compound	space group	system	method	remark	result
Sr2AgGa3Ge4	C222	Ge-site Sb (Sb_Ge) (site 1 of 3), on 1 of 12 sublattice sites	r2SCAN+D3(BJ)	-	density of states within about 0.4 eV of the Fermi level 0.289 states/eV per atom
WTaMoRu5	Cm	-	r2SCAN	-	volume 14.6 Å³ per atom
Ca2Cu2Ga(010)	C2/c	11.1 Å slab	HSE12s	-	work function 3.12 eV
Au4InSn2	Pbam	(010) surface, 5.2 Å film	LDA	-	work function 4.35 eV
MoNi6Al	P4/mmm	-	r2SCAN	-	lattice constant a 3.559 Å; lattice constant c 7.115 Å
Ag3PtAu4Al8	P1	-	r2SCAN	doubtful	density of states within about 0.4 eV of the Fermi level 0.209 states/eV per atom
Rb2NaHgF6	I4/m	-	PET-MAD-S 1.6 (machine-learned potential)	-	formation energy -2.38 eV per atom
CoRhZnB	P21	-	HSE06	doubtful: it includes the strain energy of another functional's geometry	energy of mixing from Rh2ZnB and Co2ZnB in the Cmcm structure 38.34 meV/atom
ScPd4Au3(100)	I4/mmm	4.1 Å slab	PBEsol	-	work function 5.04 eV
CsTlSe2	I4/mcm	-	PET-MAD-S 1.6 (machine-learned potential)	-	bulk modulus 20 GPa
UHg2(10-10)	P6/mmm	8.8 Å slab	LDA	-	density of states within about 0.2 eV of the Fermi level 2.360 states/eV per atom; spin polarisation near the Fermi level 51.92 %; largest spin moment on one atom 2.500 μB
LaAuOS	Cmme	neutral vacant O site (Va_O), 32-atom supercell, referenced to the pure elements	r2SCAN	-	formation energy 6.50 eV
SnGeSeTe	R3m	(11-20) surface, 4.2 Å film	r2SCAN	-	electron affinity 3.85 eV
Ti2Si	P-62m	-	HSE06	-	density of states within about 0.4 eV of the Fermi level 0.422 states/eV per atom
RbNbCl6	R-3m	-	PBEsol	-	bulk modulus 9 GPa
CaAg2Ge2(100)	I4/mmm	6.4 Å slab	r2SCAN	doubtful	density of states within about 0.2 eV of the Fermi level 0.371 states/eV per atom
TaNb2(001)	I4/mmm	4.9 Å slab	rev-vdW-DF2	-	density of states within about 0.2 eV of the Fermi level 0.959 states/eV per atom
InBi	Pmmn	(010) surface, 14.1 Å film	PBEsol	doubtful	density of states within about 0.2 eV of the Fermi level 0.548 states/eV per atom
Mg2CdZn2Se5(100)	Imm2	4.1 Å slab	r2SCAN+D3(BJ)	-	electron affinity 3.23 eV
CaLaAsSe(11-20)	R3m	8.6 Å slab	r2SCAN	-	ionization potential 3.96 eV
TlNO2(10-10)	P3121	15.9 Å slab	HSE12s	doubtful: the cells may differ in a second way, such as a distortion that only some of them made, so their differences needn't come from the stated change	ionization potential 6.25 eV
Co7Cu(100)	Imm2	6.1 Å slab	r2SCAN	-	net magnetic moment 1.66 μB per atom
NbWMo2	F-43m	Ti substituting for W, 1 in 8	PBEsol	-	substitution energy -0.27 eV
ordered Hf0.5Zr0.5N(001)	Pmmn	16.3 Å slab	r2SCAN+D3(BJ)	-	density of states within about 0.2 eV of the Fermi level 0.302 states/eV per atom
Ga6AlN7	R3m	-	LDA	-	calculated widest gap near the Fermi level 2.095 eV; calculated gap between filled and empty levels 2.095 eV
Nb2IrAl3	-	(10-10) film, around 9 Å in thickness, indices relative to the ordered structure's axes, outermost Al exchanged for Ga	PBEsol	-	calculated band gap 0.00 eV
EuPtGe3	I4mm	(100) surface, 8.9 Å film	HSE06	-	work function 4.30 eV
YAuSi	P-6m2	(11-20) surface, 10.7 Å film	LDA	-	density of states within about 0.2 eV of the Fermi level 0.503 states/eV per atom
antifluorite Li2O(110)	-	8.1 Å slab	evGW0@r2SCAN	doubtful	calculated smallest direct gap 6.557 eV
IrCo3Te8	C2/m	-	HISS	-	density of states within about 0.4 eV of the Fermi level 0.345 states/eV per atom
BaPt2P3	P21/c	-	HSE06	-	calculated widest gap near the Fermi level 0.494 eV; calculated gap between filled and empty levels 0.494 eV
HfTiCu2Ge4	P4mm	Ti-site W (W_Ti), on 1 of 4 sublattice sites	r2SCAN	-	substitution energy 1.72 eV